DFT results

amorphous In-Ga-O with In:Ga = 1:2, O atom (bonded to 1 In and 2 Ga at 1.84 to 2.10 Å), defect-free, melt-quenched sample 1 by r2SCAN (remark: such values missed their lab check; a learned potential made the glass) => quadrupole coupling C_Q of ¹⁷O 4.34 MHz, field-gradient asymmetry η 0.84
gas-phase reaction PH2(tBu) → PH(tBu) + H by PBE0-D3(BJ) => bond dissociation enthalpy at 298 K 328.4 kJ/mol, reaction entropy at 298 K and 1 bar 119 J/(mol K)
MoO2Cl2 on anatase TiO2(101) after fluorination to 5.2 terminal and 5.2 bridging F per nm², coverage 0.86 per nm², reacted: MoO2FCl2 (with F from the surface, on F and Ti) by HSE06-D3//r²SCAN+rVV10 (remark: not checked against measurements; other products may be lower) => reactive adsorption energy from the gas (negative if exothermic) -0.61 eV
gaseous Al(iBu)⁺, doublet, cation of: isobutylaluminium by ωB97X-D3(BJ) => Hirshfeld charge on the Al atom 0.71 e, Hirshfeld charge on the isobutyl ligand 0.29 e, Hirshfeld spin population on the Al atom 0.59, Hirshfeld spin population on the isobutyl ligand 0.41
bare Cu(111) slab, reaction HfCl4 → HfCl3* + Cl* at a full inhibitor layer of 1,2,4-triazole (bound by triazole → C2H2N3* + ½ H2; 5.4 per nm²), less one molecule per cell,, 1.48 nm² surface unit cell, gas-phase pressure of 10 Pa by transition-state theory on r²SCAN+rVV10 (remark: not checked against measurements; the inhibitors move aside, over an unknown barrier; the product can fall back, so it assumes a further step that takes 1 s; with estimated vibrations) => log10 of the net rate per site in s⁻¹, ignoring competing reactions (150 °C) -1.6, log10 of the net rate per site in s⁻¹, ignoring competing reactions (250 °C) -1.1, log10 of the net rate per site in s⁻¹, ignoring competing reactions (350 °C) -0.8
gas-phase dissociation TiCpCl⁻ → TiCl + Cp⁻ by ωB97M-V//ωB97X-D3(BJ) (remark: not checked against measurements; a ground state's spin is unsure) => dissociation energy at 0 K 3.28 eV
amorphous InGaZnO4 (cooled at 270 K/ps), O atom (bonded to 1 In and 2 Ga; 3.18 Å from the defect) at an O vacancy holding one H (charge +1; as H on metal; the missing O was bonded to 1 In, 1 Ga and 1 Zn; nearest metals Ga at 2.0 Å, In at 2.1 Å, Zn at 2.7 Å, In at 3.1 Å and Ga at 3.4 Å) by r2SCAN (remark: not checked against measurements; a learned potential made the glass; without the cell's charged background, about 0.2 eV higher per unit of positive charge; with the core hole its sign may differ) => initial-state O 1s binding-energy shift (relative to its element's mean in the defect-free film) 0.10 eV, initial-state O 1s binding-energy shift (relative to the same atom without the defect) 0.10 eV
SiBr2 adsorbed on silicon-terminated C54-TiSi2(111) after deposition of 17.6 at./nm² of silicon, slab cell with a surface area of 1.36 nm² by rev-vdW-DF2 (remark: the surface itself rearranges; the layer rearranges into a lower form than its reference; the layer has a lower arrangement that the search missed; the search may have missed a lower arrangement of the layer) => net Bader charge on the adsorbate -0.20 e, work function change on adsorption 0.33 eV, highest harmonic wavenumber of the adsorbate 409 cm-1
amorphous In-Zn-O with In:Zn = 1:2, O atom (bonded to 2 In and 1 Zn; to 3 In and 1 Zn without the defect; 2.16 Å from the defect) at an O vacancy (charge +2; the missing O was bonded to 3 In and 2 Zn; nearest metals Zn at 2.2 Å, In at 2.4 Å, In at 2.4 Å, Zn at 2.4 Å and In at 2.6 Å) by r2SCAN (remark: not checked against measurements; a learned potential made the glass; without the cell's charged background, about 0.2 eV higher per unit of positive charge; with the core hole its sign may differ) => initial-state O 1s binding-energy shift (relative to its element's mean in the defect-free film) 0.32 eV, initial-state O 1s binding-energy shift (relative to the same atom without the defect) 0.40 eV
a-SiO2 (4.1 OH/nm²), ZrCl4 adsorbed on a full inhibitor layer of (dimethylamino)trimethylsilane (bound by SiMe3(NMe2) + H* → SiC3H9* + C2H7N; 2.8 per nm²), 1.45 nm² surface unit cell, gas-phase pressure of 10 Pa by transition-state theory on optB88-vdW//r²SCAN+rVV10 (remark: not checked against measurements; one patch of a glass that a learned potential made; the slab has a lower form; with estimated vibrations) => log10 of the equilibrium fractional coverage by the intact molecule, ignoring reactions (250 °C) -6.6
reaction RuH2(PF3)4(g) + SiH3CH3(g) → RuSi(s) + 4 PF3(g) + 2 H2(g) + CH4(g) by ωB97M(2) with measured sublimation enthalpies and rev-vdW-DF2's formation energy of the solid (remark: the same calculation in ωB97M-V missed its lab check) => reaction enthalpy at 298 K 0.99 eV
gaseous Ga(tBu)3⁻, doublet, anion of: tris(tert-butyl)gallium by ωB97X-D3(BJ) => Hirshfeld charge on the Ga atom 0.16 e, Hirshfeld charge on each tert-butyl ligand -0.38 e, Hirshfeld spin population on the Ga atom 0.61, Hirshfeld spin population on each tert-butyl ligand 0.13
amorphous mixed oxide of indium, gallium and zinc in the atomic proportions 2:3:1, Ga atom (neighbours O at 1.83, 1.85 and 1.93 Å; nearest metal Ga at 2.89 Å; 1.81 Å from the defect) with the most spin in its sphere at an O vacancy holding one H (charge 0; as H on metal; the missing O was bonded to 1 In and 2 Ga; nearest metals Ga at 1.8 Å, Ga at 1.9 Å, In at 2.2 Å, Ga at 3.5 Å and Ga at 3.8 Å) by r2SCAN (remark: not checked against measurements; a learned potential made the glass; this method's Ga and In couplings were 30 to 70% too small in two measured radicals; the isotropic part lacks core polarization; this form is never the stable one in HSE06) => isotropic ⁶⁹Ga hyperfine coupling 1492 MHz, principal ⁶⁹Ga hyperfine value (smallest in size) 1431 MHz, principal ⁶⁹Ga hyperfine value (middle in size) 1434 MHz, principal ⁶⁹Ga hyperfine value (largest in size) 1612 MHz
HfO2/SiO2 on Si(001) (model 2), Si atom (bonded to 4 O at 1.61 to 1.64 Å; 2.3 Å into the amorphous SiO2 from the SiO2/HfO2 interface nearest the channel's upper face) in a stack by HSE06 (remark: one small model of the interface) => intrinsic-atomic-orbital (IAO) charge of Si (ground state) 1.78 e
oxygen interstitial near the interface between orthorhombic HfO2(100) and amorphous SiO2, 1.3 Å into the amorphous SiO2 from interface 1, bonded to 1 O + 1 Si at charge 0, bonded to 1 Hf + 1 Si at charge -2 by HSE06 (remark: one site in one model) => net spin moment (charge state -1) 1 μB, length of the O atom's shortest bond, to Si (charge state -1) 1.776 Å, intrinsic atomic orbital (IAO) charge of the O atom (charge state -1) -0.51 e, largest Hirshfeld spin of one atom, on O (charge state -1) 0.79 μB
second transition state in the aqueous cleavage of the Ge-O bond of GeH(GeH3)2-OH (a cluster model of germanium) by H2O2 (keeping its O-O bond), 3 further explicit waters, etchant at 1 mol/L, associative path; at this point: Ge-O breaks and 2 H transfers by ωB97M-V/SMD//B3LYP-D4 => Ge-O Wiberg bond order (bond to the leaving group) 0.46, intrinsic atomic orbital charge on the central Ge 0.57 e, intrinsic atomic orbital charge on the leaving O -0.89 e
aqueous oxidation of the Si-C bond of SiF3-CH3 (a cluster model of a low-k organosilicate) by peracetic acid, microsolvated by 3 additional H2O, c(etchant) = 1 mol/L, oxidation in multiple steps by ωB97M-V/SMD//B3LYP-D4 (remark: this method missed its lab check; the change with temperature is unreliable; probably too high, as this functional overestimates saddles with a long O-O bond) => Gibbs energy barrier at 80 °C (largest rise from the reactants or any minimum reached first) 150.3 kJ/mol, log10 of the Eyring rate per bond in s⁻¹ (80 °C, 1 mol/L of etchant) -9.4
gas-phase oxidative addition Pt(CH3)2(cod) + HI → PtH(CH3)2(cod)I, cod: 1,5-cyclooctadiene by ωB97M-V//ωB97X-D3(BJ) (remark: this method missed its lab check on transition metals' reaction enthalpies; a species has a lower, rearranged form; the path may end in a higher isomer of the product) => reaction enthalpy at 298 K -39.8 kJ/mol, Gibbs energy of reaction at 100 °C and 1 bar 16.7 kJ/mol, Gibbs energy of reaction at 200 °C and 1 bar 32.3 kJ/mol, Gibbs energy of reaction at 300 °C and 1 bar 48.0 kJ/mol, Gibbs energy of reaction at 400 °C and 1 bar 63.7 kJ/mol
monoclinic hafnia, F–vacancy defect pair (FO–VHf), charge -3, on the O site with 3 Hf at 2.04 to 2.14 Å, atom: Hf with 6 O at 2.05 to 2.23 Å and 1 F at 2.16 Å, 2.2 Å from the defect by HSE06 ΔSCF on r²SCAN geometries (remark: such values missed their lab check, which had only other elements; the frozen core may make Hf's shifts 10 to 20% too large) => core-level Hf 4f binding-energy shift (relative to the perfect crystal) -0.37 eV
amorphous mixed oxide of indium, gallium and zinc in the atomic proportions 3:2:1, O atom (bonded to 3 Ga; 2.71 Å from the defect) at an O vacancy (charge 0; the missing O was bonded to 2 In and 2 Ga; nearest metals In at 2.1 Å, In at 2.1 Å, Ga at 2.1 Å, Ga at 2.4 Å and In at 3.5 Å) by HSE06 on r²SCAN geometries (remark: such values missed their lab check; a learned potential made the glass) => quadrupole coupling C_Q of ¹⁷O 5.19 MHz
the transition state of the gas-phase reaction HCl + cyclo[NHSiH2NHSiH2] → NH2SiH2NHSiH2Cl, singlet path; second reactant: a molecular model of a silazane ring of two Si; surface modeled: silicon nitride by ωB97X-D3(BJ) => H-Cl distance (breaking bond) 2.03 Å, H-Cl Mayer bond order (breaking bond) 0.21, Si-N distance (breaking bond) 1.85 Å, Si-N Mayer bond order (breaking bond) 0.83, H-N distance (forming bond) 1.05 Å, H-N Mayer bond order (forming bond) 0.80
gas-phase electron-impact dissociative ionization SbFCl2 + e⁻ → F⁺ + SbCl2 + 2e⁻ by ωB97M-V//ωB97X-D3(BJ) (remark: not checked against measurements) => thermochemical threshold energy at 0 K 22.02 eV
gaseous Fe(CO)4(NCMe), name: (acetonitrile)tetracarbonyliron by binary-encounter-Bethe (BEB) theory on Hartree-Fock orbitals with an ωB97M-V threshold (remark: not checked against measurements; its ionization threshold is unsure; Hartree-Fock's electronic state may differ from DFT's) => electron-impact ionization rate coefficient (Maxwellian electrons, kT = 2 eV) 7.6e-16 m³/s, electron-impact ionization rate coefficient (Maxwellian electrons, kT = 3 eV) 3.9e-15 m³/s, electron-impact ionization rate coefficient (Maxwellian electrons, kT = 5 eV) 2e-14 m³/s, electron-impact ionization rate coefficient (Maxwellian electrons, kT = 10 eV) 1.1e-13 m³/s
CH3CH2CH2CH3* → CH3CH2CH2CH2* + H* on Ir(211) by rev-vdW-DF2 (remark: this method missed its lab check) => activation barrier from the adsorbed reactant 0.32 eV, energy of the transition state relative to the gas-phase reactant -0.36 eV